Calculated properties

crystal & space group & case & functional & result \\
\hline
stibnite Sb$_2$S$_3$ & - & tantalum substituting for antimony ($\mathrm{Ta_{Sb}}$), on the 4c site with 5 S neighbours at a mean 2.70 Å & r2SCAN+rVV10 & shortest Ta–S bond length, q = -2 2.36 Å; off-centre displacement of the Ta atom at charge -2 0.17 Å \\
ordered GeSe$_{0.25}$S$_{0.75}$ & P-1 & tantalum substituting for germanium ($\mathrm{Ta_{Ge}}$), an ordered alloy, on the 2i site with 3 S neighbours at a mean 2.44 Å & HSE & shortest Ta–S bond length, q = +3 2.26 Å; off-centre displacement of the Ta atom at charge +3 0.79 Å; shortest Ta–S bond length, q = +2 2.34 Å; off-centre displacement of the Ta atom at charge +2 0.62 Å; shortest Ta–S bond length, q = +1 2.39 Å; off-centre displacement of the Ta atom at charge +1 0.76 Å \\